Simulation summary

compound	symmetry	theory	na(589 nm)	b-axis refractive index at 589 nm	refractive index at 589 nm for light polarized along c
NpZnPb2O8	Cmmm	r²SCAN shifted to the HSE06 gap	2.31	2.24	2.44